Simulation summary

DD-r2SCANH with spin-orbit coupling predicts that Sr3Ge2O7 [I4/mmm] has an excess of the smallest direct bandgap over the fundamental bandgap at the DD-r2SCANH level of 0.53 eV. DFT-r2SCAN gives the (112) surface of Ta2VB4 [Immm] a WF of 4.42 eV. r2SCAN+rVV10 predicts that vacancy-ordered double perovskite Cs2ZrCl6 has a formation energy from the elements of -2.40 eV per atom. In the lab, Cs2ZrCl6 (Fm-3m) shows a formation enthalpy of -1992 kJ/mol (298 K). DFT-r2SCAN gives La12P4HS8 [Pmm2] (no spin) a mass per unit volume of 5.36 g/cm^3, a cohesive energy of 5.65 eV per atom and a density of states at the Fermi level of 0.388 per eV per atom. r2SCAN+rVV10 predicts that Pb8Te [I4/mmm] has a volume of 30.5 A^3/atom. DFT-HSE06 predicts that Ra2Ca2Bi2S [I4/mmm] has a calculated energy gap of 1.00 eV. r2SCAN+rVV10 predicts that an Y3Pd4Ga7(20-1) slab [C2/m] has a WF of 4.22 eV. DFT-r2SCAN gives a Mn3Pd7(511) slab [Cmmm] (remark: on (511), with the saddle 0.49 eV below the gas) an activation barrier Ea for dissociative adsorption of H2S(g) calculated with the r2SCAN functional of 0.00 eV. r2SCAN+U+rVV10 gives Cu7FeV8O32 [Cm] a mass per unit volume of 4.67 g/cm^3 and a ΔE vs. competing phases of 121 meV atom⁻¹. r2SCAN+rVV10 predicts that an In2Zr3Te6(001) slab [C2/m] has a WF of 3.40 eV. DFT-r2SCAN predicts that FePt15Sc16O56 [C2/m] (remark: the magnetic order is undecided) has a largest site-resolved magnetic moment of 3.23 μB and a magnetisation μ0M of 0.05 T. DFT-r2SCAN predicts that ScP5 [P21/m] has a formation energy from the elements of -0.53 eV per atom.